DFT results

Calculations on orthorhombic Au2AgIn (Pmmn, orthorhombic) with PET-OMAD-S (machine-learned potential) yield a K0 of 112 GPa.
With GGA-PBEsol, we obtain for cubic TaMo2 (Fd-3m, cubic) an E_form of 0.05 eV/atom.
Calculations on tetragonal Mn4FeCoGe2 (P-4m2, tetragonal) ((1+1) SL) with r²SCAN (remark: doubtful: the run may have ended in a false, metastable or unconverged electronic or spin state) yield a N(E) within ~0.4 eV of EF of 0.496 states/eV per atom and a largest local magnetic moment (spin contribution) of 3.581 μ_B.
With EAM (force field), we obtain for orthorhombic CoNiFeCu (Pmm2, orthorhombic) ((1+1) SL) a V/N of 11.4 Å^3/atom.
Calculations on triclinic InAl2GaAsPSb2 (P1, triclinic) ((1+1) SL) with r²SCAN yield an E_form of -0.37 eV/atom.
With AM05, we obtain for L12 TiPt3 (Pm-3m, cubic) (remark: doubtful: the average over energy may be far from the value at the Fermi level itself, and can even change the other way) a N(E) within ~0.4 eV of EF of 0.750 states/eV per atom.
Calculations on cubic Al2NbVO8 (F-43m, cubic) ((1+1) SL) with HSE yield a calculated band gap of 4.37 eV.
With RPA@r²SCAN, we obtain for trigonal TiCo2As2 (P-3m1, trigonal) an E_form of -0.39 eV/atom.
Calculations on orthorhombic CrWMn2O8 (Amm2, orthorhombic) ((1+1) SL) with r²SCAN0 yield a largest local magnetic moment (spin contribution) of 4.517 μ_B.
Calculations on orthorhombic Hf2Ti2In2AlGa (Pmm2, orthorhombic) ((1+1) SL) with r²SCAN yield a V/N of 18.6 Å^3/atom.
Calculations on a free-standing 2D crystal of Mg2Ga2S5 (bilayer, 180° twist, S on top of S) with HISS yield a calculated band gap of 3.00 eV.
Calculations on BaFeCoP2 (I-4m2) with HSE03 yield a calculated band gap of 0.00 eV.